sodium silver fluoride (Na4AgF5) (Immm) by DFT (r2SCAN) => shear modulus 27 GPa, tensile modulus 69 GPa
POBr3 (011) (Pnma) by r2SCAN+rVV10 => surface formation energy 0.15 J/m^2
sodium samarium selenide (NaSmSe2) (R-3m) by DFT (r2SCAN) (remark: 4f levels left out) => computed E_gap 2.17 eV
Hf3SiC2 (P63/mmc) by r2SCAN, from the Fermi surface => ⟨ωp⟩ 4.95 eV